r2SCAN on HSE06 geometries gives a P-for-C substitution next to a Ti-for-Si substitution in 4H-SiC (4H polytype, charge 0, spin 1/2, on the quasi-cubic site of C and the quasi-cubic site of Si, about Cs symmetry, nucleus: Si with 4 C at 1.84 to 1.94 Å, 2.69 Å from the atom with the most spin, mean of 2 alike) (remark: not fully relaxed; the isotropic part lacks core polarization) an A_iso(²⁹Si) of -18.2 MHz and a ²⁹Si anisotropic hyperfine parameter b (with A∥ = a + 2b) of -1.08 MHz.